Simulation summary

When the reaction GeH2(g) + Cl* → GeH2Cl* (insertion in a surface bond) at a surface Ge atom next to Si on Cl-terminated Si(001)-(2×1) (periodic surface cell, 2.36 nm²) is calculated with r2SCAN+rVV10, the TS distance between the two Ge atoms that become bonded is 2.89 Å, the R(Ge-Cl) in the transition-state geometry, new bond is 2.48 Å, the transition-state interatomic distance of the Ge–Cl bond broken in the reaction is 2.32 Å and the lower bound on the imaginary frequency of the transition state is 67 cm^-1.

We ran r2SCAN+rVV10 on the reaction GeH4(g) → GeH3* + H* (dissociative adsorption) at the two atoms of one dimer (bare Ge and bare Ge) on clean (2×1)-reconstructed Si₀.₇₅Ge₀.₂₅(001) under −1.0% epitaxial strain, matched to Si (periodic surface cell, 2.36 nm²) (remark: one random arrangement of the alloy) and found that its TS distance between the two Ge atoms that become bonded is 2.88 Å, its R(H-Ge) in the transition-state geometry, new bond is 1.64 Å, its transition-state interatomic distance of the Ge–H bond broken in the reaction is 1.89 Å and its lower bound on the imaginary frequency of the transition state is 322 cm^-1.

We ran r2SCAN+rVV10 on the reaction GeCl4(g) → GeCl3* + Cl* (dissociative adsorption) at two bonded surface atoms (bare Ge and bare Ge) on otherwise H-covered Ge(110) (1.36 nm² cell) and found that its TS distance between the two Ge atoms that become bonded is 3.36 Å, its R(Cl-Ge) in the transition-state geometry, new bond is 2.61 Å, its transition-state interatomic distance of the Ge–Cl bond broken in the reaction is 2.26 Å and its lower bound on the imaginary frequency of the transition state is 97 cm^-1.